DFT results

compound	symmetry	theory	result	experiment
AlB2-type HfB2	#191	r²SCAN	ρλ along the worst axis 23.3 ×10⁻¹⁶ Ω m²	-
Mg8Pt2Ga	#12	r²SCAN	ρλ along the worst axis 22.8 ×10⁻¹⁶ Ω m²	-
NiUS3	#62	r²SCAN	nearest-neighbour Ni–S distance 2.23 Å; nearest-neighbour U–S distance 2.78 Å	-
BaLa2S4	#63	r²SCAN+rVV10	energy above the convex hull 38 meV/atom; cohesive energy of the solid 5.77 eV/atom; ρ_calc 4.43 g/cm3	BaLa2S4 (Th3P4 type, I-43d): density 5.09 g/cm³ (X-ray density)
BaMg6	Pnma	r²SCAN	mean Bader atomic volume of barium 31.7 Å³; mean Bader atomic volume of magnesium 26.7 Å³	-
Hf3FeAl3Ge2	#189	r²SCAN	main component Vzz of the EFG tensor at Al -2.63 ×10²¹ V/m²; EFG asymmetry parameter η at the Al site 0.01; magnitude of CQ(Al) 9.31 MHz; highest nuclear quadrupole resonance frequency of aluminum 2.79 MHz; main component Vzz of the EFG tensor at Ge -4.52 ×10²¹ V/m²; EFG asymmetry parameter η at the Ge site 0.00	-
ReCO4N3H6	#2	r²SCAN+rVV10	stiffness matrix element C45 2.8 GPa; stiffness matrix element C46 0.3 GPa; stiffness matrix element C56 1.8 GPa	-
LaOS	#139	r²SCAN	E_f -2.86 eV/atom	-
ScIrO4	P21/c	HSE06	maximum absolute local magnetic moment on Ir (atomic-sphere integration) 0.81 Bohr magnetons; maximum absolute local magnetic moment on O (atomic-sphere integration) 0.32 Bohr magnetons	-
Fr2TlBiCl6	P21/c	r²SCAN+rVV10	magnitude of CQ(Bi) 7.93 MHz; highest nuclear quadrupole resonance frequency of bismuth 1.28 MHz	-
CaAu2Ga	#62	r²SCAN	plasma frequency ωp 3.43 eV; Fermi velocity vF (rms) 5.93 ×10⁵ m/s; λ × ρ0 26.6 ×10⁻¹⁶ Ω m²; lowest Drude plasma frequency 2.40 eV; ωp,max 4.42 eV; figure of merit ρλ along the optimal transport axis 17.2 ×10⁻¹⁶ Ω m²	-
MgZrAu6	#12	r²SCAN	average interband contribution to Im(ε) in the 800–2500 nm range 43	-